Calculations on Sc2IrCo (P4/mmm) with PBEsol+DMFT yield a max. long-lived d moment (PM state) of 0.292 μB, a largest instantaneous d-shell magnetic moment of 1.445 μB and a quasiparticle mass renormalisation of 1.495. Calculations on LiMgNiPb (F-43m) with PBEsol+DMFT yield a max. long-lived d moment (PM state) of 0.041 μB, a largest instantaneous d-shell magnetic moment of 0.894 μB and a quasiparticle mass renormalisation of 1.159. With PBEsol+DMFT, we obtain for quaternary Heusler MnFeCoGa (+0.75% biaxial strain parallel to (001)) a max. long-lived d moment (PM state) of 3.028 μB and a largest instantaneous d-shell magnetic moment of 3.308 μB. Calculations on Ni2SiO4 (Fd-3m) (+3% biaxial strain in the (001) plane, other dimensions held) with PBEsol+DMFT yield a max. long-lived d moment (PM state) of 1.890 μB and a largest instantaneous d-shell magnetic moment of 1.919 μB. With PBEsol+DMFT, we obtain for Li2NiBr5 (Cm) a max. long-lived d moment (PM state) of 0.543 μB, a largest instantaneous d-shell magnetic moment of 1.271 μB and a quasiparticle mass renormalisation of 2.356. Calculations on BaScRhO6 (P-31c) (-3% biaxial strain parallel to (0001)) with PBEsol+DMFT yield a max. long-lived d moment (PM state) of 0.537 μB and a largest instantaneous d-shell magnetic moment of 1.643 μB. With PBEsol+DMFT, we obtain for β-molybdenum monoboride (Cmcm) (under uniaxial strain of -1.6% in the [010] direction) a max. long-lived d moment (PM state) of 0.072 μB, a largest instantaneous d-shell magnetic moment of 1.716 μB and a quasiparticle mass renormalisation of 1.086. Calculations on La2FeIr4Ga3 (P-4m2) with PBEsol+DMFT (remark: not the ground state) yield a max. long-lived d moment (PM state) of 2.443 μB and a largest instantaneous d-shell magnetic moment of 2.701 μB. Calculations on ZrW3CrN5 (R3m) with PBEsol+DMFT yield a max. long-lived d moment (PM state) of 2.779 μB and a largest instantaneous d-shell magnetic moment of 3.026 μB. Calculations on Mn3AuN (P-4m2) (+3% biaxial strain in the (110) plane) with PBEsol+DMFT yield a max. long-lived d moment (PM state) of 3.675 μB and a largest instantaneous d-shell magnetic moment of 3.817 μB. With PBEsol+DMFT, we obtain for Cu2CrSe4 (P-42m) a max. long-lived d moment (PM state) of 0.165 μB, a largest instantaneous d-shell magnetic moment of 1.935 μB and a quasiparticle mass renormalisation of 1.109. Calculations on CuPtPd4Au2 (I4/mmm) with PBEsol+DMFT yield a max. long-lived d moment (PM state) of 0.064 μB, a largest instantaneous d-shell magnetic moment of 0.689 μB and a quasiparticle mass renormalisation of 1.072. Calculations on Ti2CoNiSi2 (R3m) (+1% biaxial strain parallel to (0001)) with PBEsol+DMFT yield a max. long-lived d moment (PM state) of 0.122 μB, a largest instantaneous d-shell magnetic moment of 1.622 μB and a quasiparticle mass renormalisation of 1.141. With PBEsol+DMFT, we obtain for TaMo2N3 (R32) a max. long-lived d moment (PM state) of 0.146 μB, a largest instantaneous d-shell magnetic moment of 1.684 μB and a quasiparticle mass renormalisation of 1.108. Calculations on Fe3PtSi4 (R3) with PBEsol+DMFT yield a max. long-lived d moment (PM state) of 0.499 μB, a largest instantaneous d-shell magnetic moment of 1.651 μB and a quasiparticle mass renormalisation of 1.785. With PBEsol+DMFT, we obtain for TiTaFeCo (F-43m) (-3% biaxial strain in the (001) plane, other dimensions held) a max. long-lived d moment (PM state) of 0.480 μB, a largest instantaneous d-shell magnetic moment of 1.700 μB and a quasiparticle mass renormalisation of 1.585.